Simulation summary

HgBe7S6Se2 [P3m1] was studied in SOGGA11-X, where its calculated bandgap energy equals 3.9 eV.
Within HSE06, Au2AlInO4 [R-3m] (fixed Au2AlGaO4 cell) is found to have a calculated bandgap energy of 1.0 eV.